Computed values

Q: What does MACE-MPA-0 (machine-learned potential) give for antiperovskite SnY3C?
A: The E_form is -0.69 eV per atom.

Q: What does HISS give for GaAl3N3P in Amm2?
A: The theoretical bandgap energy is 0.81 eV.

Task: estimate the AFQMC result for NaLiSeO4 in I-4.
Answer: energy of cohesion 3.886 eV per atom

Task: estimate the rVV10 result for Zr3S4Te2 in P-3m1 (+0.5% biaxial strain in the (0001) plane) (remark: without LO-TO splitting).
Answer: highest phonon wavenumber at q = 0 (without LO–TO splitting) 301 1/cm

Q: What does GGA-PBEsol give for Y5AsSb4 in I4/mmm?
A: The C33 is 169.0 GPa, the C44 is 24.02 GPa, the Poisson's ratio (Voigt–Reuss–Hill average) is 0.260, the vL (polycrystal) is 4.448 km/s, the polycrystalline transverse sound velocity is 2.534 km/s and the Debye temperature from elastic constants is 277.3 K.

Q: What does PET-OMat-S (machine-learned potential) give for ZrRh2Ag in P4/mmm?
A: The bulk elastic modulus is 169 GPa.

Q: What does r²SCAN give for CdPb5Se6 in C2/m?
A: The volume per atom is 28.4 Å3/atom.

Task: estimate the HSE result for Al4NSb3 in I-42m (+1.5% uniaxial strain along [110]).
Answer: volume per atom 22.9 Å3/atom

Task: estimate the r²SCAN result for MgZr3P in Pm-3m.
Answer: E_form -0.42 eV per atom

Q: What does BLYP give for AgRb2VO4 in I-42m (at 2.5 GPa)?
A: The mean electronic dielectric constant ε∞ is 3.356, the directionally averaged long-wavelength refractive index is 1.832 and the linear birefringence (e-ray index minus o-ray index) is 0.171.

Task: estimate the HSE result for Ba2CN2F2 in P-3m1.
Answer: theoretical minimum direct energy gap 4.786 eV

Task: estimate the r²SCAN result for Cd3HgSTe3 in P3m1 (remark: doubtful: the gap is so narrow that the bands may be inverted).
Answer: CBM effective mass 0.05 m₀

Q: What does HSEsol give for AlB3P2As2 in P3m1 (remark: without LO-TO splitting)?
A: The highest phonon wavenumber at q = 0 (without LO–TO splitting) is 771 1/cm.

Q: What does BEEF-vdW give for Ag2InSnSb2 in R3m (-2.25% uniaxial strain along [0001])?
A: The volume per atom is 27.3 Å3/atom.

Q: What does GGA-PBEsol give for Cd3S2Te in I-4m2?
A: The E_form is -0.51 eV per atom.

Q: What does GGA-PBEsol give for Bi2TlO4F in C2/m?
A: The a is 10.77 Å, the lattice parameter b is 3.475 Å, the c-axis lattice parameter is 6.752 Å, the ρ is 10.13 g/cc, the average nearest-neighbour interatomic distance is 2.315 Å and the β angle of the conventional unit cell is 113.8 deg.